Calculated properties

Crystal  Symmetry  System  Functional  Remark  Result
cesium peroxide  Immm  pressurized to 2 GPa  PET-MAD-S 1.6 (machine-learned potential)  -  min. optical phonon freq. at Γ (imag. as negative) 78.27 1/cm
SrSnO2  P4mm  -  PET-OMat-S (machine-learned potential)  doubtful: it relaxed to a cell whose proportions differ from the given one's by over 8%  cell volume per atom 18.8 Å³/atom
In2GaSb3  Cc  -  GGA-PBE  -  cell volume per atom 34.2 Å³/atom
WTi3Se5TeS2  P3m1  +1.5% shear strain between [1-100] and [0001]  vdW-DF  doubtful: it includes the strain energy of another functional's geometry  total energy per atom referenced to zero strain 0.156 meV per atom